First-principles data

r²SCAN+rVV10 gives CsYHgSe3 [Cmcm] an E_f of -1.46 eV/atom. DFT-HSE06 predicts that Ag2CdSiSeS3 [Cm] has a calculated energy gap of 1.86 eV. DFT-r2SCAN gives HfNi4Pd [F-43m] a maximum local magnetic moment of 0.36 Bohr magnetons, a Js of 0.18 T, a magnitude of the spin polarisation P at the Fermi energy of 55 % and an E(lowest non-FM order) − E(FM) of 4 meV per magnetic atom. r²SCAN+rVV10 predicts that brownmillerite Ca2Al2O5 has a magnetic moment of 0.00 μB per atom.